With DFT-PBEsol, we obtain for ZnPb2SnS4 (space group C2/m) a Voigt–Reuss–Hill shear modulus of 16.09 GPa, an isotropic Young's modulus in the Voigt–Reuss–Hill (VRH) scheme of 43.64 GPa, a Hill-averaged Poisson ratio of 0.356, a longitudinal acoustic velocity (polycrystalline average) of 3.290 km/s and a shear sound speed (polycrystalline) of 1.554 km/s.